First-principles data

r²SCAN+rVV10 shifted to the HSE06 gap gives C14H32Gd2O28 (P-1) a threshold energy for direct absorption of 1 per micrometer of 6.14 eV, a calculated absorption onset relative to the band gap of 0.44 eV, a threshold energy for direct absorption of 10 per micrometer of 6.72 eV, a linear absorption coefficient (direct transitions, 589 nm) of 0.00 per μm and an ideal solar cell efficiency η (thickness L = 0.5 μm, direct absorption) of 0.0 %.

r²SCAN shifted to the HSE06 gap gives CaZnSi3O8 (No. 2) a threshold energy for direct absorption of 1 per micrometer of 6.60 eV, a calculated absorption onset relative to the band gap of 0.52 eV, a threshold energy for direct absorption of 10 per micrometer of 7.79 eV, a linear absorption coefficient (direct transitions, 589 nm) of 0.00 per μm and an ideal solar cell efficiency η (thickness L = 0.5 μm, direct absorption) of 0.0 %.